Simulation summary

r²SCAN run on monoclinic HfO2 in P21/c, Nb on Hf's site next to a vacancy of O, in its lowest form at each charge (remark: the supercell may bias an open shell's anisotropy; not checked against measurements) finished: slope of the defect formation energy versus biaxial strain in the (001) plane (tensile positive) for charge state 0 = 33 meV/%, slope of defect formation energy vs. axial tensile strain, uniaxial stress in the [100] direction, q = 0 = 10 meV/%
HSEsol run on beta-Ga2O3 in No. 12, Si atom occupying a Ga lattice site next to a Ca atom occupying a Ga lattice site (Si_Ga–Ca_Ga), in its lowest form at each charge (remark: the supercell may bias an open shell's anisotropy; not checked against measurements) finished: dE_f/dε_∥ ((001) biaxial strain, tension positive, charge state +1, EF = E_VBM) = -167 meV/%, formation energy change per unit tensile strain under [100] uniaxial stress, q = +1, EF at the valence band maximum = -46 meV/%